gaseous LaPhCl2, name: dichloro(phenyl)lanthanum | ωB97M-V without VV10//ωB97X-D3(BJ) (remark: not checked against measurements) | average static electronic dipole polarizability 21.7 Å^3